First-principles data

* single Al adatom at an A step (with a square microfacet) of Au(111): DFT (PBEsol) (remark: the same calculation in r2SCAN+rVV10 missed its lab check on barriers; the adatom is metastable, as it's lower once it enters or rearranges the surface) terrace hopping barrier, upper terrace 0.086 eV, edge-diffusion activation barrier at the lower step edge (hop mechanism) 0.718 eV, hopping barrier for interlayer transport down the step, measured from the upper-edge site 0.192 eV, Ehrlich-Schwoebel (ES) barrier, hopping mechanism, as descent saddle minus terrace saddle 0.106 eV
* stepped Al(100) surface with a single Pt adatom at a close-packed step: RPBE (remark: the same calculation in r2SCAN+rVV10 missed its lab check on barriers) terrace hopping barrier, upper terrace 0.024 eV, edge-diffusion activation barrier at the lower step edge (hop mechanism) 0.664 eV, hopping barrier for interlayer transport down the step, measured from the upper-edge site 1.602 eV, Ehrlich-Schwoebel (ES) barrier, hopping mechanism, as descent saddle minus terrace saddle -0.169 eV, interlayer diffusion barrier by the exchange (push-out) mechanism, from the upper step edge 0.402 eV, Schwoebel barrier for exchange at the step edge (descent saddle less terrace saddle) -1.369 eV
* a single Hf adatom at a close-packed step of W(110): r2SCAN+rVV10 (remark: this method missed its lab check on barriers; the program warned about an electronic state; the slab's magnetism may be an artefact) terrace hopping barrier, upper terrace 0.540 eV, hopping barrier for interlayer transport down the step, measured from the upper-edge site 1.829 eV, interlayer diffusion barrier by the exchange (push-out) mechanism, from the upper step edge 1.738 eV
* isolated Nb adatom at the B-type step (triangular microfacet) on Cu(111): DFT (PBEsol) (remark: the same calculation in r2SCAN+rVV10 missed its lab check on barriers; the adatom is metastable, as it's lower once it enters or rearranges the surface; functionals disagree on its spin) terrace hopping barrier, upper terrace 0.042 eV, edge-diffusion activation barrier at the lower step edge (hop mechanism) 0.266 eV, hopping barrier for interlayer transport down the step, measured from the upper-edge site 0.991 eV, Ehrlich-Schwoebel (ES) barrier, hopping mechanism, as descent saddle minus terrace saddle 0.949 eV, interlayer diffusion barrier by the exchange (push-out) mechanism, from the upper step edge 0.030 eV, Schwoebel barrier for exchange at the step edge (descent saddle less terrace saddle) -0.012 eV